| Crystal | Symmetry | System | Theory | Remark | ²⁹Si principal hyperfine coupling constant (smallest in magnitude) [MHz] | Median-magnitude eigenvalue of A(²⁹Si) [MHz] | ²⁹Si A-tensor eigenvalue of greatest magnitude [MHz] |
|---|---|---|---|---|---|---|---|
| alpha-quartz silicon(IV) oxide | P3221, trigonal | O_{i}–O_{i} complex, charge +1, spin 1/2, about C2 symmetry, nucleus: Si with 4 O at 1.60 to 1.62 Å, 3.59 Å from the atom with the most spin, mean of 2 alike | HSE06 | the isotropic part lacks core polarization | -0.32 | 0.56 | 0.61 |